Calculations on Hf₂Tl₂O₅ (space group P1̄) with r²SCAN yield a crystal density of 9.44 g cm⁻³, an energy above the convex hull of competing phases of 89 meV per atom and an atomisation energy per atom of 6.12 eV/atom.